DFT results

r2SCAN+rVV10 predicts that the reaction C3H9Si* + H2O → C3H10OSi + H* at a full inhibitor layer of (dimethylamino)trimethylsilane (bound by SiMe3(NMe2) + H* → SiC3H9* + C2H7N; 2.8 per nm²) on amorphous SiO2 with 4.1 OH per nm² (1.45 nm² cell) (remark: one patch of a glass that a learned potential made; the slab has a lower form) has a transition-state Bader charge of the reacting Si atom of 3.03 e and a transition-state Bader charge of the reacting H atom of 0.66 e.